First-principles data

| Crystal | Space group | System | Theory | Remark | Result |
|---|---|---|---|---|---|
| Sb2Se2Te | #160 | S-on-Se substitution (6-fold site), substitution level 1/14 | r2SCAN+D3(BJ) | - | substitution energy -0.06 eV |
| Cr23C6 | #225 | Fe-on-Cr substitution (12-fold site), substitution level 1/23 | DFT-r2SCAN | - | substitution energy -0.37 eV |
| CdMgS2 | #160 | (11-20) slab, slab thickness = 6.1 Å | TASK | - | electron affinity 2.36 eV |
| CaIrInGa2Al | Pmma | - | OFR2 | - | density of states within about 0.4 eV of the Fermi level 0.271 states/eV per atom |
| TaH2 | #225 | (1 1 1) slab, slab thickness = 20.8 Å | DFT-HSE06 | - | work function 4.00 eV |
| SnNi2BaSb | #129 | (1 0 0) slab, slab thickness = 4.5 Å | DFT-PBEsol | - | density of states within about 0.2 eV of the Fermi level 0.881 states/eV per atom |
| Zr2MnIn2Se6 | #12 | - | DFT-HSE06 | - | net moment 0.45 μB per atom |
| SnMgF6 | #148 | (11-20) slab, slab thickness = 5.3 Å | DFT-HSE06 | doubtful: the cells may differ in a second way, such as a distortion that only some of them made, so their differences needn't come from the stated change | surface energy 0.55 J/m² |
| PdRh2Sb | #139 | neutral Sb monovacancy, 32-site supercell | AM05 | - | density of states within about 0.4 eV of the Fermi level 1.125 states/eV per atom |
| Al3Zn4AuLa2 | #115 | neutral Au antisite on the Zn site (site 1 of 3), 30-site supercell | DFT-HSE06 | - | density of states within about 0.4 eV of the Fermi level 0.420 states/eV per atom |
| Ta3ZrC4 | #139 | neutral Ta monovacancy (site 1 of 2), 40-site supercell | DFT-HSE06 | - | density of states within about 0.4 eV of the Fermi level 0.206 states/eV per atom |
| SnAg2Pd9 | #123 | neutral Pd monovacancy (site 3 of 4), 24-site supercell | DFT-PBEsol | - | density of states within about 0.4 eV of the Fermi level 0.841 states/eV per atom |
| L12 Ir3Ti | - | Mn-on-Ti substitution, substitution level 1/8 | DFT-r2SCAN | - | density of states within about 0.4 eV of the Fermi level 0.750 states/eV per atom; spin polarisation near the Fermi level 9.68 %; net spin moment of the cell 2.13 μB; largest spin moment on one atom 3.492 μB |
| CuAg3 | #123 | - | optB86b-vdW | doubtful: it includes the strain energy of another functional's geometry | energy of formation 0.05 eV per atom |
| CoYGe | #129 | neutral Ge monovacancy, 24-site supercell | DFT-r2SCAN | - | mean outward shift of the defect site's first shell of neighbours 0.069 Å; largest shift of a host atom 0.102 Å |
| RhLiKF6 | #149 | - | DFT-PBEsol | - | volume 15.2 Å³ per atom |
| La3GeN | - | slab cut parallel to the (100) plane, around 10 Å in thickness, indices relative to the ordered structure's axes, outermost La exchanged for Gd | DFT-HSE06 | - | work function 2.35 eV |
| ReMn3Ca2O16 | #8 | - | DD-r2SCANH+SOC | - | calculated band gap 4.48 eV |
| Al3AsSb2 | #6 | Si-on-Al substitution (site 4 of 6), substitution level 1/12 | DFT-HSE06 | - | calculated widest gap near the Fermi level 0.486 eV; calculated gap between filled and empty levels 0.000 eV |
| GaInP2 | #8 | (0 1 0) slab, slab thickness = 6.0 Å | DFT-HSE06 | - | surface energy 0.78 J/m² |
| Al5CuTi | #160 | neutral O interstitial, 28-atom supercell, referenced to the pure elements | MACE-MPA-0 (machine-learned potential) | - | defect formation energy -3.70 eV |
| Pd2SrGe2 | #139 | K-on-Sr substitution, substitution level 1/5 | AM05 | - | density of states within about 0.4 eV of the Fermi level 0.525 states/eV per atom |
| Sr2IrCoSi2 | P-4m2 | - | DFT-r2SCAN | - | density of states within about 0.4 eV of the Fermi level 0.496 states/eV per atom |
| Hf5In2 | P-1 | Pb substituting for In, 1 in 8 | DFT-HSE06 | - | density of states within about 0.4 eV of the Fermi level 0.668 states/eV per atom |
| NiReMn2Y2Si4 | #82 | - | DFT-r2SCAN | - | calculated band gap 0.00 eV |
| Hg2CdS3 | #9 | (0 1 0) slab, slab thickness = 18.6 Å | DFT-HSE06 | - | ionization potential 6.15 eV |
| Hf5Al | P-62m | - | PET-OMAD-S (machine-learned potential) | - | energy of formation -0.12 eV per atom |
| Li6Be3Si2Ge | Imm2 | - | SevenNet-l3i5 (machine-learned potential) | - | transverse speed of sound in a polycrystal 3.504 km/s; elastic Debye temperature 508.4 K |
| AlCu2Ag | #99 | (1 1 0) slab, slab thickness = 10.9 Å | SevenNet-0 (machine-learned potential) | - | surface energy 0.97 J/m² |
| PtNi2B | Cmcm | (010) surface, 8.3 Å film | DFT-HSE06 | - | calculated band gap 0.00 eV |
| ZnPd3Sr2Si4 | #21 | Ni-on-Pd substitution (4-fold site), substitution level 1/9 | r2SCAN+rVV10 | doubtful: it includes the strain energy of another functional's geometry | substitution energy 0.74 eV |
| Ti2Ga5 | P4/mbm | - | PET-OMat-S (machine-learned potential) | - | volume 16.9 Å³ per atom |